| compound | symmetry | system | functional | result | lab value |
|---|---|---|---|---|---|
| hexagonal RuPt | P-6m2 | at p = 8 GPa | AM05 | atomic volume 13.8 A^3/atom | - |
| orthorhombic Ni2PtPd | Pmmm | - | rSCAN | calculated band-gap energy 0.00 eV | - |
| bcc Ni | - | - | PBE | average DOS within approximately ±0.2 eV of the Fermi level 1.662 states/eV per atom; average Fermi velocity 2.666 10⁵ m/s; DOS spin polarization near EF -64.83 %; largest local spin magnetic moment μ_spin 0.542 μ_B | Ni (fcc, Fm-3m): ordered moment = 0.6 μB (for Ni, 0 K, neutron diffraction) |
| tetragonal Lu2ScAlO6 | I4/m | - | PBEsol | calculated band-gap energy 3.61 eV | - |
| C15 MgZn2 | - | (001) in-plane biaxial strain of -3% | PBEsol | average DOS within approximately ±0.2 eV of the Fermi level 0.248 states/eV per atom; mean biaxial stress (tension positive) -4.033 GPa | - |
| WGe2 | I4/mmm | +4.5% shear strain between [100] and [001] | PET-MAD-S 1.6 (machine-learned potential) | elastic strain energy 13.32 meV/atom; stress in shear 6.394 GPa | - |
| tetragonal Bi2CdS4 | I-42d | - | HSE03 | calculated min. direct gap 1.740 eV | - |
| rhombohedral CdCl2 | R-3m | - | PBE+D3(BJ) | static dielectric constant 7.0 | - |